| Compound | Symmetry | Functional | Result |
|---|---|---|---|
| orthorhombic nickel monophosphide (NiP) | Cmc21, #36 | DFT (r2SCAN) | mean Bader charge on nickel atoms 0.24 e; mean Bader charge on phosphorus atoms -0.24 e |
| TlCaSbI6 | P312 | r2SCAN+rVV10 | mean Bader charge on thallium atoms 0.62 e; mean Bader charge on calcium atoms 1.52 e; mean Bader charge on antimony atoms 1.08 e; mean Bader charge on iodine atoms -0.54 e |
| tetragonal CeMgPa2O8 | I-4m2, #119 | DFT (r2SCAN) | mean Bader charge on cerium atoms 2.40 e; mean Bader charge on magnesium atoms 1.80 e; mean Bader charge on protactinium atoms 2.98 e; mean Bader charge on oxygen atoms -1.27 e |
| monoclinic C6H6ClN3O2 | Pc, #7 | r2SCAN+rVV10 | mean Bader charge on carbon atoms 0.86 e; mean Bader charge on hydrogen atoms 0.22 e; mean Bader charge on oxygen atoms -1.19 e; mean Bader charge on nitrogen atoms -1.30 e; mean Bader charge on chlorine atoms -0.20 e |